Calculated properties

Crystal	Symmetry	Theory	Remark	Calculated absorption threshold measured from the band-gap energy [eV]	E_onset (direct absorption, α = 10/μm) [eV]	α at 589 nm (direct transitions only) [per μm]	Ideal solar cell efficiency for a 0.5 μm thick absorber with direct absorption only [%]
hexagonal Ca3Ir(CN)3	P6_3/m, hexagonal	r²SCAN shifted to the HSE06 gap	-	0.87	2.58	0.74	13.6
Ti6O11	P-1	r²SCAN+U shifted to the HSE06 gap	-	0.19	1.10	6.9	22.3
Sr2UO2N2	I4/mmm	r²SCAN shifted to the HSE06 gap	-	0.33	2.61	0.00	9.9
orthorhombic MnHfSb2O8	Cmmm, orthorhombic	r²SCAN+U shifted to the HSE06 gap	-	0.87	4.25	0.15	9.6
monoclinic SrYAgSe3	P2_1/m, monoclinic	r²SCAN+rVV10 shifted to the HSE06 gap	-	0.63	3.31	0.20	12.5
tetragonal Rb2NaHgF6	I4/m, tetragonal	r²SCAN shifted to the HSE06 gap	-	0.09	1.56	0.052	21.0
orthorhombic Cs2OsBr2F4	Fmmm, orthorhombic	r²SCAN+rVV10 shifted to the HSE06 gap	-	1.31	3.27	0.016	0.9
orthorhombic Cu2CdSnS4	Pmn2_1, orthorhombic	r²SCAN shifted to the HSE06 gap	-	0.03	2.24	8.7	32.3
monoclinic PdGeTeS2	C2/m, monoclinic	r²SCAN+rVV10 shifted to the HSE06 gap	-	0.29	2.31	2.6	20.7
orthorhombic LaAt3	Cmcm, orthorhombic	r²SCAN shifted to the HSE06 gap+SOC	-	0.59	2.62	1.9	15.9
Er2OBr3	C2/m	r²SCAN+rVV10 shifted to the HSE06 gap	4f levels left out	0.15	1.87	18	25.8
orthorhombic Cr2UVO8	Cmmm, orthorhombic	r²SCAN+U shifted to the HSE06 gap	-	0.63	2.88	0.00	10.5
MnTiSnO6	P42nm	r²SCAN+U shifted to the HSE06 gap	-	0.70	3.67	0.00	2.6
Eu2BN2I	P21/m	r²SCAN shifted to the HSE06 gap	-	0.43	2.50	0.35	15.3
monoclinic LaSb3Te6	P2_1/m, monoclinic	r²SCAN+rVV10 shifted to the HSE06 gap	-	0.22	1.45	40	23.6
Sr2Fe2As2N	C2/m	r²SCAN shifted to the HSE06 gap	-	0.08	1.63	34	30.8
rhombohedral Cu3TeS3Cl	R3m, rhombohedral	r²SCAN shifted to the HSE06 gap	-	0.06	2.28	4.8	22.5
Bi4VTe7	P-3m1	r²SCAN+rVV10 shifted to the HSE06 gap	-	0.07	1.48	37	28.7
hexagonal K6Na3GaP4	P6_3/mmc, hexagonal	r²SCAN+rVV10 shifted to the HSE06 gap	-	0.17	2.57	3.6	22.7
monoclinic WO2IBr	Cc, monoclinic	r²SCAN+rVV10 shifted to the HSE06 gap	-	0.44	1.56	42	20.9
Sc2IBr3	C2/m	r²SCAN+rVV10 shifted to the HSE06 gap	-	0.01	0.89	17	19.8
monoclinic Tl3Sn2TaS6	C2/m, monoclinic	r²SCAN+rVV10 shifted to the HSE06 gap	-	0.19	1.35	30	24.8
monoclinic Sr2BiRuO6	C2/m, monoclinic	r²SCAN shifted to the HSE06 gap	-	0.10	1.70	30	30.3
Ag5PS4Br2	Amm2	r²SCAN shifted to the HSE06 gap	-	0.37	3.64	0.00	5.9